{"compound": "the gas-phase reaction CHCCHCHCCH → CHCCCCCH + H2", "method": "CCSD(T)//PBE0-D3(BJ)", "remark": "not checked against measurements", "reaction enthalpy at 298 K [kJ/mol]": 161.5}
{"compound": "elementary step Mo(NH)Cl* → MoCl* + NH* on the Mo/N termination of β-Mo2N(001)", "method": "optB88-vdW//rev-vdW-DF2", "remark": "this method puts whole depositions too far uphill", "energy of reaction with all species adsorbed separately [eV]": 0.53}
{"compound": "gas-phase reaction Ti(NEt2)(OMe)3 → TiH(OMe)3 + EtN=CHMe", "method": "transition-state theory on r2SCAN-D4//PBE0-D3(BJ)", "remark": "not checked against measurements; the saddle lies below the separated products", "base-10 logarithm of the high-pressure limiting rate constant (in s⁻¹) at 200 °C": -6.8, "base-10 logarithm of the high-pressure limiting rate constant (in s⁻¹) at 300 °C": -3.4, "base-10 logarithm of the high-pressure limiting rate constant (in s⁻¹) at 400 °C": -1.0}
{"compound": "Al7ScN8", "space_group": "Cm", "system": "point defect W_Al, an ordered alloy, on the 2a site with 4 N neighbours at a mean 1.91 Å", "method": "DD-RSH-CAM", "luminescence band width at 300 K for capture of an electron by the defect with charge +2 [eV]": 0.65}
{"compound": "Al–Al pair (neutral atoms, isolated)", "system": "lowest electronic state found, relative to the separate atoms", "method": "scalar-relativistic PBE0", "remark": "not checked against measurements", "two-body interaction energy at 0.35 Å separation [eV]": 1116.4, "two-body interaction energy at 0.4 Å separation [eV]": 815.5, "two-body interaction energy at 0.45 Å separation [eV]": 623.0, "two-body interaction energy at 0.5 Å separation [eV]": 494.1, "two-body interaction energy at 0.6 Å separation [eV]": 290.9, "two-body interaction energy at 0.7 Å separation [eV]": 171.1}
{"compound": "NiI2 adsorbed on Al/Ni-terminated NiAl(110)", "method": "rev-vdW-DF2", "remark": "this method missed its lab check on binding energies", "harmonic free energy of adsorption at 10 Pa and 200 °C [eV]": -2.22, "harmonic free energy of adsorption at 10 Pa and 300 °C [eV]": -1.94, "harmonic free energy of adsorption at 10 Pa and 400 °C [eV]": -1.67}
{"compound": "amorphous SiO2 surface with an OH density of 4.1 nm⁻²", "system": "reaction [C2H3O2]* + Ru(acac)3 → acac* + [C2H3O2]Ru(acac)2 (Ru(acac)3 = tris(acetylacetonato)ruthenium) at a full inhibitor layer of acetic acid (bound by AcOH + OH* → C2H3O2* + H2O; 3.4 per nm²), less one molecule per cell,, 1.45 nm² cell", "method": "r2SCAN+rVV10", "remark": "not checked against measurements; one patch of a glass that a learned potential made; the slab has a lower form", "ΔE‡ relative to the separated reactants [eV]": 1.04, "final-state energy with products adsorbed, relative to reactants at infinite separation [eV]": 0.53, "ΔE, separated reactants → separated products [eV]": 1.14}
{"compound": "gas-phase dissociative electron attachment e⁻ + Ti(OMe)3(SMe) → Ti(OMe)3⁻ + SMe", "method": "ωB97M-V//ωB97X-D3(BJ)", "remark": "not checked against measurements", "thermodynamic threshold (T = 0 K) [eV]": 2.65}
{"compound": "O⁻ production by DEA to gas-phase NbO(OH)3 with Nb(OH)3 as the neutral fragment", "method": "B2GP-PLYP-D3(BJ)//ωB97X-D3(BJ)", "remark": "not checked against measurements; a ground state's spin is unsure", "thermodynamic threshold (T = 0 K) [eV]": 6.64}
{"compound": "clean (110) facet of W", "system": "reaction Hf(NMe2)4 → Hf(NMe2)3* + NMe2* (Hf(NMe2)4 = tetrakis(dimethylamido)hafnium) at a full inhibitor layer of pyridine (bound by pyridine → C5H4N* + ½ H2; 4.7 per nm²), less one molecule per cell,, 1.48 nm² cell, gas at 10 Pa", "method": "transition-state theory on optB88-vdW//r2SCAN+rVV10", "remark": "not checked against measurements; the inhibitors move aside, over an unknown barrier; the product can fall back, so it assumes a further step that takes 1 s; with estimated vibrations", "log10 of the net rate per site in s⁻¹ at 150 °C, ignoring competing reactions": -30.7, "log10 of the net rate per site in s⁻¹ at 250 °C, ignoring competing reactions": -26.2, "log10 of the net rate per site in s⁻¹ at 350 °C, ignoring competing reactions": -24.1}
{"compound": "Co at the (20-21)[1-210] symmetric tilt grain boundary in hcp Ru", "system": "substituting for Ru, 4.18 solute atoms per nm²", "method": "r2SCAN + Landauer transport", "remark": "this method missed its lab check on pure metals' clean boundaries; what a magnetic solute adds depends strongly on the functional; the functionals differ on the solute's moment; may not be converged", "RA_doped − RA_clean [fΩ m²]": 0.147, "area-normalized resistance [fΩ m²]": 0.613, "average reflection probability R [%]": 47.9, "G/A (Landauer) [×10¹⁵ S/m²]": 0.7819}
{"compound": "HF-promoted aqueous hydrolysis of Si(OH)3-F at the Si-F bond", "system": "3 further explicit waters, etchant at 1 mol/L, associative path", "method": "DLPNO-CCSD(T)/CBS//B3LYP-D4 plus ωB97M-V/SMD solvation", "remark": "this method missed its lab check", "largest free energy barrier at 25 °C measured from the reactants or any preceding minimum [kJ/mol]": 88.5, "per-bond log10 TST rate (rate in s⁻¹) for 1 M etchant at T = 25 °C": -2.7}
{"compound": "chlorinated monoclinic HfO2(-111), with 9.2 Cl per nm²", "system": "ligand transfer Cl* + BBr3 → Br* + BClBr2, which hands Br to a top Hf atom (originally bonded to 4 O and 3 Cl), 1.31 nm² cell", "method": "transition-state theory on rev-vdW-DF2//r2SCAN+rVV10", "remark": "r2SCAN+rVV10 missed its lab check on barriers; a lower path may exist; includes the strain of a crowded layer", "log10 r (r in s⁻¹ per free site) from the gas phase at 1 Torr, 150 °C": -13.6, "log10 r (r in s⁻¹ per free site) from the gas phase at 1 Torr, 250 °C": -10.9, "log10 r (r in s⁻¹ per free site) from the gas phase at 1 Torr, 350 °C": -9.0, "log10 of the rate constant (s⁻¹) from the adsorbed state at 150 °C": -5.3, "log10 of the rate constant (s⁻¹) from the adsorbed state at 250 °C": -2.0, "log10 of the rate constant (s⁻¹) from the adsorbed state at 350 °C": 0.2}
{"compound": "clean TiN(100)", "system": "full inhibitor layer of ethanethiol (bound by EtSH → C2H5S* + ½ H2), 1.78 nm² cell, 5.0 molecules per nm²", "method": "r2SCAN+rVV10", "remark": "this method missed its lab check on layers' densities and losses", "total reaction energy of the layer divided by its number of molecules [eV]": -1.32, "re-adsorption reaction energy of the least strongly bound molecule [eV]": -1.14}
{"compound": "the gas-phase oxidative addition Mo(CH2CHCH2)Cp(CO) + SiH2Cl2 → Mo(CH2CHCH2)(SiH2Cl)CpCl(CO)", "method": "ωB97X-D3(BJ)", "entropy of activation at 298 K with respect to the free reactants (singlet channel, 1 bar standard state) [J/(mol K)]": -200.4, "zero-point energy correction to the activation enthalpy from separated reactants (singlet pathway) [kJ/mol]": 7.4}
{"compound": "platinum silicide", "space_group": "Pnma", "system": "unsupported (100) film with a thickness of 0.56 nm, made, 8 atomic layers, both faces Si-terminated and cut 0.96 Å above the next Pt layer, 300 K, current along [001]", "method": "PBEsol on rescaled r2SCAN geometries", "remark": "not checked against measurements", "Sharvin conductance per unit width with EF shifted by -0.2 eV [G₀/nm]": 6.32, "Sharvin conductance per unit width with EF shifted by -0.1 eV [G₀/nm]": 6.52, "Sharvin conductance per unit width with EF shifted by +0.1 eV [G₀/nm]": 3.46, "Sharvin conductance per unit width with EF shifted by +0.2 eV [G₀/nm]": 2.67}
{"compound": "cubic Y2O3", "space_group": "Ia-3", "system": "interstitial Au", "method": "HSE06", "remark": "a lower state may be missing; spin-orbit coupling matters here, and is left out; the carriers may be the host's own; less sure for a partly filled d or f shell; a charge may not be stable; the host's gap may be too narrow; this method missed its lab check", "(4+/3+) charge transition level above the VBM [eV]": 0.09, "(4+/3+) charge transition level below the CBM [eV]": 5.56}
{"compound": "silicon-I", "system": "point defect Nb_i, net spin 2 μB at charge +1 and 1 μB at charge 0", "method": "HSE06", "remark": "such values missed their lab check", "luminescence band width at 0 K for capture of an electron by the defect with charge +1 [eV]": 0.10}
{"compound": "HfO2 (Pbcn, SG 60) with silicon at 3.12% of cation sites", "system": "stress-free, one quasi-random Hf31SiO64 cell", "method": "PBEsol", "remark": "not checked against measurements", "calculated energy gap (counting any defect levels) [eV]": 4.41}
{"compound": "aqueous [Al(SO4)(OH)(H2O)4]", "system": "octahedral, singlet, ligand bound by 1 sulfuryl O; ligand, in any protonation state: sulfate", "method": "ωB97M-V/SMD//B3LYP-D4 with no outer waters", "Wiberg bond order from Al to the ligand's sulfuryl O": 0.45, "Wiberg bond index (WBI) between Al and the hydroxo ligand": 0.58, "smallest Al–O(water) Wiberg bond index (WBI)": 0.32, "WBI_max(Al–OH₂)": 0.35}
{"compound": "purple plague", "space_group": "Fm-3m", "system": "point defect O_i", "method": "PBEsol", "remark": "not checked against measurements", "relative formation energy of O (most stable site = 0) under extreme Au-rich conditions, at which a native defect forms at no energy cost [eV]": 0.00, "relative formation energy of O (most stable site = 0) under extreme Al-rich conditions, at which a native defect forms at no energy cost [eV]": 0.81, "formation energy above that of the most favorable O site, for chemical potentials at the middle of their allowed range [eV]": 0.00}
{"compound": "a-Al2O3 on a-InGaZnO4", "system": "O atom (bonded to 3 Al at 1.80 to 1.91 Å; 1.9 Å from the defect's centre; 5.2 Å into the amorphous Al2O3 from the interface) at an O vacancy with added 2 F (charge 0; 5.6 Å into the amorphous Al2O3 from the interface) in a stack", "method": "HSE06 ΔSCF", "remark": "atoms' shifts narrowly missed their lab check; one small model of the interface; the band offset between the layers probably has the wrong sign", "O 1s core-electron binding energy shift (ΔCEBE), zeroed at the interior average of the amorphous InGaZnO4 film without the defect [eV]": 1.13}
{"compound": "clean (0001) facet of Co", "system": "reaction MoCl5 → MoCl4* + Cl* at a full inhibitor layer of (dimethylamino)trimethylsilane (bound by SiMe3(NMe2) → SiC5H14N* + ½ H2; 2.0 per nm²), 1.47 nm² cell, gas at 10 Pa", "method": "transition-state theory on optB88-vdW//r2SCAN+rVV10", "remark": "not checked against measurements; an unconfirmed saddle; the inhibitors move aside, over an unknown barrier; the product can fall back, so it assumes a further step that takes 1 s; with estimated vibrations", "log10 of the net rate per site in s⁻¹ at 250 °C, ignoring competing reactions": -2.2, "log10 of the net rate per site in s⁻¹ at 400 °C, ignoring competing reactions": -1.7, "log10 of the net rate per site in s⁻¹ at 550 °C, ignoring competing reactions": -1.4}
{"compound": "a-In–Ga–Zn–O with cation ratio In:Ga:Zn = 4:1:1", "system": "O atom (bonded to 3 In and 1 Ga; to 2 In and 1 Ga without the defect; 3.63 Å from the defect) at interstitial H (charge -1; as a hydroxyl; nearest metals Ga at 2.4 Å, In at 2.6 Å, In at 2.7 Å, In at 2.8 Å and In at 3.2 Å)", "method": "r2SCAN", "remark": "such values missed their lab check; a learned potential made the glass; metals trap two of the electrons, and in HSE06 such forms are almost never as stable as charge +1; includes a lasting rearrangement of the glass; the sign means little, as η is near 1", "¹⁷O quadrupolar coupling constant C_Q [MHz]": -3.58, "EFG tensor asymmetry": 0.92}
{"compound": "ZrCl(NH2)⁺ + NH2 + 2e⁻ channel in electron ionization of gas-phase ZrCl(NH2)2", "method": "ωB97M-V//ωB97X-D3(BJ)", "remark": "not checked against measurements", "thermodynamic threshold (T = 0 K) [eV]": 11.09}
{"compound": "Si2ON2", "space_group": "Cmc21", "system": "interstitial Au", "method": "HSE06", "remark": "a lower state may be missing; the carriers may be the host's own; this method missed its lab check on levels", "E_ZPL (hole capture, initial charge 0) [eV]": 3.70, "lattice reorganization energy λ (h⁺ capture, initial q = 0) [eV]": 1.11, "average phonon energy for hole capture in charge state 0 [meV]": 69, "Huang–Rhys factor S (lower bound, hole capture, q = 0)": 16.2, "classical barrier height Eb for nonradiative h⁺ capture at q = 0 [eV]": 1.51, "emission peak energy for radiative hole capture in charge state 0 [eV]": 2.59}
{"compound": "4H-SiC", "space_group": "P63mc", "system": "interstitial O, 4H polytype, charge -1, spin 1/2, about Cs symmetry, nucleus: C with 4 Si at 1.89 to 1.90 Å, 3.52 Å from the atom with the most spin, mean of 2 alike", "method": "HSE06", "remark": "this charge is never the stable one; probably depends on the cell's size", "A_iso(¹³C) [MHz]": 40.8, "dipolar ¹³C hyperfine coupling constant T (A∥ = a_iso + 2T) [MHz]": 0.13, "spin density integrated over the atom's Voronoi cell [electrons]": 0.008, "s contribution to the site's PAW-sphere spin magnetisation [electrons]": 0.005}
{"compound": "reaction Zr(MeCp)* → Zr(cyclo[C(CH2)CHCHCHCH])* + H* on Si-terminated ZrSi2(021) (axes c < a < b)", "method": "RPBE//rev-vdW-DF2", "remark": "the barrier may be too low, as DFT didn't follow the whole path", "ETS − EIS, with the adsorbed reactant as initial state [eV]": 1.40}
{"compound": "PO(OMe)3 adsorbed on bare Cu(111)", "system": "coverage 1.14 per nm², intact", "method": "r2SCAN+rVV10", "d_min(O_ads-Cu_surf) [Å]": 2.08, "largest change in C–O bond distance upon adsorption [Å]": 0.014, "largest change in P–O bond distance upon adsorption [Å]": 0.013}
{"compound": "(OH + H)/GaN(10-10) at full coverage (one OH atop each surface Ga, one H atop each surface N)", "system": "band of the antisymmetric Ga-N stretch of NH bonded to three Ga (mixed with the skeletal bend at NH bonded to three Ga; skeletal bend at Ga bonded to three N and O; 11 modes per cell), 1.0 nm² cell", "method": "rev-vdW-DF2", "average length of the bonds undergoing the stretching vibration [Å]": 1.951}
{"compound": "perovskite SrTiO3 with 1 Hf for Ti in 4 formula units", "system": "stress-free, space group P1, pseudocubic axes a ≤ b ≤ c", "method": "PBEsol", "remark": "the same calculation in PBEsol on the r2SCAN+rVV10 structure missed its lab check", "optical dielectric constant along the a axis": 5.58, "high-frequency relative permittivity ε∞ in the b direction": 5.58, "cc component of the high-frequency dielectric tensor ε∞": 5.44}
{"compound": "gaseous SiF3(NHiPr)", "method": "PBE0-D3(BJ)", "total dipole moment [D]": 3.13, "HOMO energy level [eV]": -7.74, "calculated E_LUMO − E_HOMO [eV]": 7.37, "zero point energy [kJ/mol]": 316.9, "molar entropy under standard conditions of pressure, 298 K [J/(mol K)]": 414, "harmonic IR peak position of the most intense band [cm-1]": 954}